{"compound": "single gas-phase pair of neutral Al and Si atoms", "system": "most stable electronic state found, E = 0 for the dissociated atoms", "method": "scalar-relativistic MP2", "remark": "not checked against measurements", "interaction energy ΔE_int at 0.4 Å [eV]": 883.8, "interaction energy ΔE_int at 0.45 Å [eV]": 683.1, "interaction energy ΔE_int at 0.5 Å [eV]": 529.9, "interaction energy ΔE_int at 0.6 Å [eV]": 298.9, "interaction energy ΔE_int at 0.7 Å [eV]": 176.2, "interaction energy ΔE_int at 0.8 Å [eV]": 109.8}
{"compound": "(01-12) GaF3 at the fivefold site", "system": "reaction Ga* + F* + Sn(acac)2(g) → Ga(acac)* + SnF(acac)(g) at a top Ga atom (originally bonded to 5 F), simulation cell with a 2.01 nm² cross-section parallel to the surface", "method": "ωB97M-V//r2SCAN+rVV10", "remark": "not checked against measurements", "ΔE_uptake of the ligand [eV]": -1.47}
{"compound": "reactant complex of the gas-phase oxygen transfer MoO3 + CO → MoO2 + CO2", "system": "S = 0", "method": "r2SCAN-D4//ωB97X-D3(BJ)", "remark": "not checked against measurements", "enthalpy at 298 K with respect to the infinitely separated reactants [kJ/mol]": -130.3}
{"compound": "hydroxylated ZrO2(-111) in the monoclinic phase, with 4.5 bridging OH/nm²", "system": "reaction Mo(C6H6)2 → Mo(C6H6)* + C6H6, cell footprint 1.33 nm²", "method": "ωB97M-V//r2SCAN+rVV10", "remark": "not checked against measurements; a structure isn't fully relaxed", "ΔE, separated reactants → separated products [eV]": -0.06}
{"compound": "Ta", "space_group": "Im-3m", "system": "step along [1-11] on the (110) surface, unreconstructed, one layer high, from the vicinal (3 2 -1) surface with terraces 6.7 Å wide", "method": "LDA on rescaled PBEsol geometries", "remark": "the same calculation in r2SCAN+rVV10 missed its lab check", "formation energy per step-edge period [meV]": 538, "ledge energy per unit length [meV/Å]": 190.7}
{"compound": "the aqueous cleavage of the Ge-Si bond of Ge(SiH3)2F-SiH3 (a cluster model of SiGe) by water", "system": "3 further explicit waters, in pure water, associative path", "method": "r2SCAN-D4/SMD//B3LYP-D4", "remark": "this method missed its lab check; the change with temperature is unreliable; ωB97M-V's barriers for Ge and SiGe are far above those from measured etch rates", "log10 of the per-bond transition state theory rate in s⁻¹ at 80 °C in pure H2O": -11.3, "log10 of the per-bond transition state theory rate in s⁻¹ at 160 °C in pure H2O": -8.3}
{"compound": "hydroxylated α-cristobalite SiO2(101) (single silanols, 4.9 OH/nm²)", "system": "C atom (in C12H29HfO4; bonded to H, O and 2 C; C-O 1.46 Å, C-C 1.51 to 1.52 Å) of reacted Hf(OiPr)4 (turned into C12H29HfO4 (with H from the slab, on O)), surface coverage 0.61 nm⁻²", "method": "HSE06 ΔSCF on r2SCAN+rVV10 geometries", "remark": "its lab check passed, but had no case like this; other products may be lower", "C 1s BE (vs. E_vac of the adsorbate-free surface, one-point calibration to experiment) [eV]": 292.15}
{"compound": "CHNH adsorbed on Al-terminated RuAl(100)", "method": "rev-vdW-DF2", "smallest bond length between C of the adsorbate and Al of the surface [Å]": 2.05, "smallest bond length between N of the adsorbate and Al of the surface [Å]": 2.00, "length of the C–H bond in the adsorbed state [Å]": 1.11, "length of the C–N bond in the adsorbed state [Å]": 1.31, "length of the N–H bond in the adsorbed state [Å]": 1.03}
{"compound": "single gas-phase pair of neutral Ne and Y atoms", "system": "most stable electronic state found, E = 0 for the dissociated atoms", "method": "scalar-relativistic MP2", "remark": "not checked against measurements", "interaction energy ΔE_int at 0.3 Å [eV]": 3079.3, "interaction energy ΔE_int at 0.35 Å [eV]": 2097.8, "interaction energy ΔE_int at 0.4 Å [eV]": 1485.8, "interaction energy ΔE_int at 0.45 Å [eV]": 1089.3, "interaction energy ΔE_int at 0.5 Å [eV]": 818.9, "interaction energy ΔE_int at 0.6 Å [eV]": 472.4}
{"compound": "GeS2 (amorphous)", "system": "reaction Ge-S + HF → Ge-F + H-S of one molecule with one Ge-S bond, min. found across such bonds", "method": "r2SCAN+rVV10", "remark": "this method missed its lab check on reaction energies; a learned potential made the glass; the attacked bond doesn't fully break", "ΔE_r with respect to the isolated gas molecule and the empty glass host (exothermic if < 0) [eV]": -0.84}
{"compound": "gaseous RhF2Cl", "system": "name: chlorodifluororhodium", "method": "ωB97M-V//ωB97X-D3(BJ)", "remark": "a ground state's spin is unsure", "Rh 4d component of the MO hosting the attached electron after geometry relaxation of the anion [%]": 74, "F 2p component of the MO hosting the attached electron after geometry relaxation of the anion [%]": 14, "Cl 3p component of the MO hosting the attached electron after geometry relaxation of the anion [%]": 10, "r_rms (added-electron orbital, anion at its optimized geometry) [Å]": 1.4}
{"compound": "gas-phase electron-impact dissociative ionization e + W(CO)2(NO) → W(CO)2⁺ + NO + 2e", "method": "CCSD(T)//ωB97X-D3(BJ)", "remark": "not checked against measurements; a large triples correction; a ground state's spin is unsure", "thermochemical onset at 0 K [eV]": 10.64}